Calculated properties

Calculations on MoSeTe in R3m ((0001) biaxial strain, ε = -1.5%) with vdW-DF-cx yield a ΔE vs. the undeformed cell of 6.033 meV atom⁻¹ and a half-trace of the in-plane stress tensor (compression negative) of -2.917 GPa.

With GGA-PBEsol, we obtain for beta-TeO₃ ((0001) biaxial strain, ε = +2.4%) a ΔE vs. the undeformed cell of 4.680 meV atom⁻¹ and a half-trace of the in-plane stress tensor (compression negative) of 2.801 GPa.